Simulation summary

[r2SCAN on HSE06 geometries] monoclinic HfO2 (#14), S_{O}–Sc_{Hf} pair, charge 0, spin 1/2, on the O site with 3 Hf at a mean 2.08 Å, about C1 symmetry, nucleus: O with 3 Hf at 2.08 to 2.15 Å, 2.99 Å from the atom with the most spin (remark: this charge is never the stable one; in a test radical the isotropic part was over 25% off the all-electron value): isotropic ¹⁷O hyperfine coupling a = -8.79 MHz, axial ¹⁷O hyperfine coupling b (A∥ = a + 2b) = -4.46 MHz
[HSE06] monoclinic Ga2O3, Zn_{Ga}–H_{i} pair, charge +1, spin 1/2, on the Ga site with 4 O at a mean 1.84 Å, about C1 symmetry, nucleus: O with 3 Ga at 1.86 to 2.01 Å, 2.43 Å from the atom with the most spin: isotropic ¹⁷O hyperfine coupling a = -46.9 MHz, axial ¹⁷O hyperfine coupling b (A∥ = a + 2b) = -34.4 MHz, quadrupole coupling eQVzz/h of ¹⁷O = 1.91 MHz, field-gradient asymmetry η = 0.14, net spin on the atom (in its Voronoi cell) = 0.202 electrons, net s spin on the atom (in its PAW sphere) = 0.007 electrons
[PBEsol on HSE06 geometries] monoclinic ZrO2, Se_{O} defect, charge +1, spin 1/2, on the O site with 3 Zr at a mean 2.09 Å, about C1 symmetry, nucleus: O with 3 Zr at 2.06 to 2.27 Å, 2.42 Å from the atom with the most spin (remark: this charge is never the stable one): isotropic ¹⁷O hyperfine coupling a = -32.1 MHz, axial ¹⁷O hyperfine coupling b (A∥ = a + 2b) = -32.8 MHz, quadrupole coupling eQVzz/h of ¹⁷O = -2.11 MHz, net spin on the atom (in its Voronoi cell) = 0.210 electrons
[PBEsol on HSE06 geometries] α-Al2O3, Y_{Al}–Zn_{Al} pair, charge +2, spin 3/2, about C1 symmetry, nucleus: O with 3 Al at 1.90 to 1.96 Å, 2.81 Å from the atom with the most spin (remark: the ground state is unsure): isotropic ¹⁷O hyperfine coupling a = -9.41 MHz, axial ¹⁷O hyperfine coupling b (A∥ = a + 2b) = -27.6 MHz, quadrupole coupling eQVzz/h of ¹⁷O = -7.46 MHz, net spin on the atom (in its Voronoi cell) = 0.531 electrons
[PBEsol on HSE06 geometries] ordered Hf0.5Zr0.5O2 (#7), La_{Hf}–Sc_{Hf} pair, polar orthorhombic phase, Hf and Zr in alternate (001) planes, charge -1, spin 1/2, about C1 symmetry, nucleus: O with 1 O at 2.08 Å, 2 Zr at 2.17 to 2.29 Å, 1 Hf at 2.20 Å and 1 Sc at 2.31 Å, 2.08 Å from the atom with the most spin (remark: this charge is never the stable one): isotropic ¹⁷O hyperfine coupling a = -57.3 MHz, axial ¹⁷O hyperfine coupling b (A∥ = a + 2b) = -58.2 MHz, quadrupole coupling eQVzz/h of ¹⁷O = -5.64 MHz, net spin on the atom (in its Voronoi cell) = 0.371 electrons
[r2SCAN on HSE06 geometries] rutile SnO2, Ir_{Sn} defect, charge +2, spin 1/2, about D2h symmetry, nucleus: O with 3 Sn at 2.05 to 2.08 Å, 3.8 Å from the atom with the most spin, mean of 4 alike (remark: in a test radical the isotropic part was over 25% off the all-electron value): isotropic ¹⁷O hyperfine coupling a = -3.50 MHz, axial ¹⁷O hyperfine coupling b (A∥ = a + 2b) = -1.37 MHz
[HSE06] rutile TiO2, Mn_{Ti} defect, charge 0, spin 3/2, about D2h symmetry, nucleus: O with 1 Mn at 1.90 Å and 2 Ti at 1.93 to 2.00 Å, 1.9 Å from the atom with the most spin, mean of 4 alike: isotropic ¹⁷O hyperfine coupling a = 0.54 MHz, axial ¹⁷O hyperfine coupling b (A∥ = a + 2b) = 3.40 MHz, quadrupole coupling eQVzz/h of ¹⁷O = -4.09 MHz, field-gradient asymmetry η = 0.75, net spin on the atom (in its Voronoi cell) = 0.006 electrons, net s spin on the atom (in its PAW sphere) = -0.001 electrons